Within ωB97M-V//ωB97X-D3(BJ), gaseous WOCl4(thf) (name: tetrachlorooxo(tetrahydrofuran)tungsten) (remark: an electronic state is unsure) is found to have an O 2p contribution to the orbital from which the electron is removed in vertical ionisation of 59 %, a H 1s contribution to the orbital from which the electron is removed in vertical ionisation of 18 %, a C 2p contribution to the orbital from which the electron is removed in vertical ionisation of 11 %, a Cl 3p contribution to the orbital from which the electron is removed in vertical ionisation of 10 % and a root-mean-square radius of the orbital emptied on vertical ionisation of 1.8 angstrom.